DFT results

Task: estimate the r2SCAN result for Fe<sub>2</sub>Al<sub>3</sub> (space group I4/mmm).
Answer: root-mean-square Fermi speed ⟨v_F²⟩^(1/2) 2.80 10⁵ m/s, plasma frequency along the a axis 3.44 eV, ω<sub>p</sub>,b 3.44 eV and plasma frequency for light polarized along c 1.66 eV

Task: estimate the r2SCAN result for Co<sub>2</sub>AlSi<sub>2</sub> (space group P-3m1).
Answer: root-mean-square Fermi speed ⟨v_F²⟩^(1/2) 5.76 10⁵ m/s, plasma frequency along the a axis 4.84 eV, ω<sub>p</sub>,b 4.84 eV and plasma frequency for light polarized along c 3.73 eV

Task: estimate the r2SCAN result for CoAl<sub>2</sub> (space group Fd-3m).
Answer: root-mean-square Fermi speed ⟨v_F²⟩^(1/2) 3.58 10⁵ m/s

Task: estimate the r2SCAN result for NbNiAl (space group Amm2).
Answer: root-mean-square Fermi speed ⟨v_F²⟩^(1/2) 1.93 10⁵ m/s, plasma frequency along the a axis 1.74 eV, ω<sub>p</sub>,b 2.64 eV and plasma frequency for light polarized along c 2.45 eV

Q: What does r2SCAN give for PrCuSi (space group P6<sub>3</sub>/mmc)?
A: The root-mean-square Fermi speed ⟨v_F²⟩^(1/2) is 3.97 10⁵ m/s, the plasma frequency along the a axis is 3.32 eV, the ω<sub>p</sub>,b is 3.32 eV and the plasma frequency for light polarized along c is 1.59 eV.

Task: estimate the r2SCAN result for Fe<sub>5</sub>Al<sub>6</sub> (space group Immm).
Answer: root-mean-square Fermi speed ⟨v_F²⟩^(1/2) 2.54 10⁵ m/s, plasma frequency along the a axis 2.84 eV, ω<sub>p</sub>,b 1.61 eV and plasma frequency for light polarized along c 1.95 eV

Q: What does r2SCAN give for LaMg<sub>2</sub>Ni<sub>9</sub> (space group R-3m)?
A: The root-mean-square Fermi speed ⟨v_F²⟩^(1/2) is 2.67 10⁵ m/s, the plasma frequency along the a axis is 3.20 eV, the ω<sub>p</sub>,b is 3.20 eV and the plasma frequency for light polarized along c is 2.74 eV.

Task: estimate the r2SCAN result for Co<sub>2</sub>FeGa (space group Fm-3m).
Answer: root-mean-square Fermi speed ⟨v_F²⟩^(1/2) 6.80 10⁵ m/s, plasma frequency along the a axis 5.96 eV, ω<sub>p</sub>,b 5.96 eV and plasma frequency for light polarized along c 5.96 eV

Task: estimate the r2SCAN result for YSc3Ni4 (space group R-3m).
Answer: root-mean-square Fermi speed ⟨v_F²⟩^(1/2) 4.52 10⁵ m/s, plasma frequency along the a axis 4.76 eV, ω<sub>p</sub>,b 4.76 eV and plasma frequency for light polarized along c 4.42 eV

Task: estimate the r2SCAN result for MnCo8 (space group I4/mmm).
Answer: root-mean-square Fermi speed ⟨v_F²⟩^(1/2) 5.20 10⁵ m/s, plasma frequency along the a axis 6.15 eV, ω<sub>p</sub>,b 6.15 eV and plasma frequency for light polarized along c 6.11 eV

Task: estimate the r2SCAN result for Mn<sub>5</sub>Co<sub>6</sub>Ge (space group Immm).
Answer: root-mean-square Fermi speed ⟨v_F²⟩^(1/2) 2.42 10⁵ m/s, plasma frequency along the a axis 2.88 eV, ω<sub>p</sub>,b 2.70 eV and plasma frequency for light polarized along c 2.50 eV

Task: estimate the r2SCAN result for Na<sub>2</sub>Rh<sub>12</sub>Si<sub>7</sub> (space group P-6).
Answer: root-mean-square Fermi speed ⟨v_F²⟩^(1/2) 1.86 10⁵ m/s, plasma frequency along the a axis 1.74 eV, ω<sub>p</sub>,b 1.74 eV and plasma frequency for light polarized along c 1.70 eV